{"formula": "monoclinic hafnium dioxide", "sg": "P2₁/c, #14", "case": "Sn–Li defect pair (Sn_Hf–Liᵢ), charge 0, spin 1/2, about C1 symmetry, nucleus: O with 2 Hf at 2.03 to 2.12 Å, 1 Sn at 2.18 Å and 1 Li at 2.21 Å, 2.18 Å from the atom with the most spin", "xc": "HSE", "remark": "this charge is never the stable one", "smallest-magnitude principal value of the ¹⁷O hyperfine tensor [MHz]": -79.1, "¹⁷O principal hyperfine coupling constant (middle by magnitude) [MHz]": -79.6, "¹⁷O A-tensor eigenvalue of largest magnitude [MHz]": -114, "core-polarization contribution to the ¹⁷O isotropic hyperfine coupling constant [MHz]": 8.30}
{"formula": "alpha-Al2O3", "sg": "R-3c", "case": "Y on Al's site next to a vacancy of O, charge +1, spin 1/2, about C1 symmetry, nucleus: O with 4 Al at 1.85 to 1.99 Å, 1.95 Å from the atom with the most spin", "xc": "HSE", "smallest-magnitude principal value of the ¹⁷O hyperfine tensor [MHz]": -31.9, "¹⁷O principal hyperfine coupling constant (middle by magnitude) [MHz]": -32.0, "¹⁷O A-tensor eigenvalue of largest magnitude [MHz]": -50.5, "core-polarization contribution to the ¹⁷O isotropic hyperfine coupling constant [MHz]": 4.30}
{"formula": "monoclinic zirconium oxide", "sg": "P2₁/c, #14", "case": "Os substitutional on Zr (Os_Zr), charge +2, spin 1, about C1 symmetry, nucleus: O with 1 Os at 2.09 Å, 3 Zr at 2.23 to 2.34 Å and 2 O at 2.38 to 2.39 Å, 2.09 Å from the atom with the most spin", "xc": "HSE", "smallest-magnitude principal value of the ¹⁷O hyperfine tensor [MHz]": -0.95, "¹⁷O principal hyperfine coupling constant (middle by magnitude) [MHz]": -4.01, "¹⁷O A-tensor eigenvalue of largest magnitude [MHz]": 8.32, "core-polarization contribution to the ¹⁷O isotropic hyperfine coupling constant [MHz]": -0.80}